First-principles data

NiPdSb (P4/nmm, tetragonal)
functional: r2SCAN
interband ε2 (3 eV): 12
interband ε2 (5 eV): 7.7

Ti2VPdN (P4/mmm, tetragonal)
functional: r2SCAN
interband ε2 (3 eV): 14
interband ε2 (5 eV): 8.4

BaMgPt2In (I-4m2, tetragonal)
functional: r2SCAN
interband ε2 (0.5 eV): 41
interband ε2 (0.75 eV): 43
interband ε2 (1 eV): 28
interband ε2 (1.25 eV): 26
interband ε2 (1.5 eV): 16
interband ε2 (2 eV): 10

MoP2 (C2/m)
functional: r2SCAN
interband ε2 (3 eV): 15
interband ε2 (5 eV): 20